r2SCAN with independent particles and HSE06's gap, at long wavelengths gives BaSiN2 (Cmce) (gap: HSE06, wavelength: 589, thickness: 500) a static refractive index in the independent-particle approximation of 2.16 and an IPA birefringence Δn(0) in the static limit of 0.024.